* AgCu6 in Immm, (110)-oriented surface, thickness t = 6.3 Å: HSE work function 4.60 eV